According to r2SCAN, a Nb dopant on a Hf site next to an O vacancy (Nb$_{\mathrm{Hf}}$–V$_{\mathrm{O}}$) in monoclinic HfO$_2$ (space group P2$_1$/c, monoclinic) (on O bonded to 3 Hf at 2.08 Å on average, magnetization 1 μB per cell at charge +2 and 0 μB per cell at charge +1) (remark: the host also self-traps holes; such barriers missed their lab check, and real ones can be far lower) has a classical hole capture barrier at charge +1 from the configuration coordinate diagram of 0.92 eV and a Marcus barrier height for hole trapping at the defect with charge +1 of 0.94 eV.
At the r2SCAN level, a Si-on-N antisite defect next to a N vacancy (Si$_{\mathrm{N}}$–V$_{\mathrm{N}}$) in beta-Si$_3$N$_4$ (3-fold Si-coordinated N site (mean distance 1.73 Å) and 3-fold Si-coordinated N site (mean distance 1.74 Å), total magnetic moment 1 μB for q = +3 and 0 μB for q = +2) (remark: the pair isn't bound at some charges; one charge would lose its carrier to a band; such barriers missed their lab check, and real ones can be far lower) shows a classical hole capture barrier at charge +2 from the configuration coordinate diagram of 0.40 eV.
At the HISS level, a Ga vacancy next to an O vacancy (V$_{\mathrm{Ga}}$–V$_{\mathrm{O}}$) in InGaZnO$_4$ (space group P2/m, monoclinic) (ordered cation arrangement, at the O site with 2 Ga and 2 Zn nearest neighbours, mean distance 2.03 Å, net magnetization 1 μB in charge state +2 and 2 μB in charge state +1, metastable structure in charge state +1) (remark: one charge is never the lowest (negative U); such barriers missed their lab check, and real ones can be far lower) shows a classical hole capture barrier at charge +1 from the configuration coordinate diagram of 0.80 eV.
According to HSE06, a P dopant on a Si site next to interstitial H (P$_{\mathrm{Si}}$–H$_{\mathrm{i}}$) in 4H-SiC (space group P6$_3$mc, hexagonal) (Si(h) site, total magnetization 1 μ_B (q = +1) and 0 μ_B (q = 0), metastable structure at q = 0) (remark: one charge is never the lowest (negative U); from an extrapolated curve; such barriers missed their lab check, and real ones can be far lower) has a ΔE$_b$ for electron capture, q = +1 (classical, from potential energy curves along the configuration coordinate) of 1.07 eV.
At the DD-r2SCAN level, Sb on Si's site next to interstitial H in diamond cubic Si (space group Fd-3m) (net spin 0 μB at charge +2 and 1 μB at charge +1) (remark: one charge is never the lowest (negative U); the pair isn't bound at some charges; from an extrapolated curve; such barriers missed their lab check, and real ones can be far lower) shows a ΔE$_b$ for electron capture, q = +2 (classical, from potential energy curves along the configuration coordinate) of 0.79 eV.
At the DD-r2SCAN level, a Sb dopant on a Si site (Sb$_{\mathrm{Si}}$) in low quartz (SiO$_2$) (spin-polarized, total moment 0 μB at charge state +1 and 1 μB at charge state 0) (remark: one vibration describes it poorly; such barriers missed their lab check, and real ones can be far lower) shows a classical hole capture barrier at charge 0 from the configuration coordinate diagram of 1.91 eV and a Marcus barrier height for hole trapping at the defect with charge 0 of 1.19 eV.
According to HSE06, an Al dopant on a Zr site (Al$_{\mathrm{Zr}}$) in m-ZrO$_2$ (spin-polarized, total moment 2 μB at charge state +1 and 1 μB at charge state 0) (remark: the same atoms are lower as another defect; the host also self-traps holes; from an extrapolated curve; such barriers missed their lab check, and real ones can be far lower) has a classical hole capture barrier at charge 0 from the configuration coordinate diagram of 0.06 eV and a Marcus barrier height for hole trapping at the defect with charge 0 of 0.06 eV.
According to HSE06, a N vacancy (V$_{\mathrm{N}}$) in GaN (spin-polarized, total moment 1 μB at charge state +2 and 0 μB at charge state +1) (remark: one charge is never the lowest (negative U); from an extrapolated curve; such barriers missed their lab check, and real ones can be far lower) has a ΔE$_b$ for electron capture, q = +2 (classical, from potential energy curves along the configuration coordinate) of 1.00 eV.
According to HISS, interstitial Ir (Ir$_{\mathrm{i}}$) in alpha-Al$_2$O$_3$ (N↑ − N↓ equivalent to 0 μB at q = +3 and 1 μB at q = +2, higher-lying local minimum at q = +3) (remark: the same atoms are lower as another defect; the carrier changes its orbital on the way; from an extrapolated curve; such barriers missed their lab check, and real ones can be far lower) has a ΔE$_b$ for electron capture, q = +3 (classical, from potential energy curves along the configuration coordinate) of 0.94 eV.